DFT results

Cu2HgSiSe3S [Cm] by r2SCAN+rVV10 => lattice thermal conductivity along a at 300 K by the Boltzmann equation in r2SCAN 1.39 W/(m K), lattice thermal conductivity along b at 300 K by the Boltzmann equation in r2SCAN 1.37 W/(m K), lattice thermal conductivity along c at 300 K by the Boltzmann equation in r2SCAN 1.18 W/(m K), free path beyond which half of the heat is carried at 300 K by the Boltzmann equation in r2SCAN 40.8 nm, mean lattice thermal conductivity with one isotope of each element at 300 K by the Boltzmann equation in r2SCAN 1.25 W/(m K), share of the heat-carrying phonons' scattering that is by four-phonon collisions at 300 K by the Boltzmann equation in r2SCAN 23.1 %
In2MoO6 [P42/mnm, #136] by DFT (r2SCAN) => lattice thermal conductivity along a at 300 K by the Boltzmann equation in r2SCAN 8.04 W/(m K), lattice thermal conductivity along b at 300 K by the Boltzmann equation in r2SCAN 8.04 W/(m K), lattice thermal conductivity along c at 300 K by the Boltzmann equation in r2SCAN 7.61 W/(m K), free path beyond which half of the heat is carried at 300 K by the Boltzmann equation in r2SCAN 21.1 nm, mean lattice thermal conductivity with one isotope of each element at 300 K by the Boltzmann equation in r2SCAN 7.95 W/(m K), share of the heat-carrying phonons' scattering that is by four-phonon collisions at 300 K by the Boltzmann equation in r2SCAN 7.5 %